## TiNbCo4 [F-43m], 1 + 1 superlattice
DFT-PBEsol results
enthalpy of formation: -0.25 eV/atom

## TaWS4 (tantalum tungsten sulfide) [R3m, rhombohedral], m/n superlattice, m = 2, n = 2
DFT (LDA) results
enthalpy of formation: -1.29 eV/atom

## Ti2Ni intermetallic [I4/mmm, tetragonal]
PET-OMat-S (machine-learned potential) results
enthalpy of formation: -0.31 eV/atom
experiment: Ti2Ni (Fd-3m): formation enthalpy -20 kcal/mol (298 K)

## ordered IrSn0.5Ge0.5 [P-6m2, hexagonal], m/n superlattice, m = 1, n = 1
revTPSS results
enthalpy of formation: -0.20 eV/atom

## MoSe2F [R-3m]
PET-MAD-S 1.6 (machine-learned potential) results
remark: doubtful: the cell's symmetry or starting geometry may have kept it from a lower structure
enthalpy of formation: -0.60 eV/atom

## KInS2 (potassium indium sulfide) [C2, monoclinic]
DFT-PBEsol results
enthalpy of formation: -0.87 eV/atom

## Sc2Zr3Ti3P4 (scandium zirconium titanium phosphide) [Pmm2, orthorhombic], m/n superlattice, m = 1, n = 1
DFT-PBEsol results
enthalpy of formation: -1.13 eV/atom

## W2IrCo intermetallic [P4/mmm, tetragonal]
RPA@r2SCAN results
enthalpy of formation: -0.08 eV/atom